Calculated properties

crystal; case; theory; remark; result
amorphous indium gallium zinc oxide with an atomic ratio of In:Ga:Zn = 4:1:1; Zn atom (bonded to 5 O at 1.96 to 2.35 Å), quenched, defect-free, sample ID 5; DFT (r2SCAN); "such values missed their lab check; a learned potential made the glass"; "⁶⁷Zn quadrupole coupling constant (C_Q) 11.1 MHz; quadrupolar asymmetry parameter η_Q 0.61"
amorphous In-Ga-Zn oxide (In:Ga:Zn = 2:1:1); "Zn atom (bonded to 4 O; 3.44 Å from the defect) at an O vacancy with one H 3.1 Å away (charge -1; as H on metal; the missing O was bonded to 1 Ga and 2 Zn; the metals nearest to the vacant site are Zn at 1.6 Å, Ga at 1.6 Å, Zn at 2.2 Å, Zn at 2.6 Å and In at 3.3 Å)"; HSE06 on r²SCAN geometries; "such values missed their lab check; a learned potential made the glass; the structure isn't a minimum in HSE06; it may ionize in a larger cell; metals trap two of the electrons, and in HSE06 such forms are almost never as stable as charge +1"; ⁶⁷Zn quadrupole coupling constant (C_Q) -10.9 MHz